{"compound": "β-gold monoselenide", "space_group": "C2/m", "method": "optB86b-vdW", "formation energy per atom [eV/atom]": 0.0, "experiment": "formation enthalpy = -7.9 kJ/mol (monoclinic, 298 K)"}
{"compound": "Sr21Nd6O26", "space_group": "I4/mmm", "system": "(114) surface", "method": "r²SCAN", "surface energy σ [J/m2]": 0.7}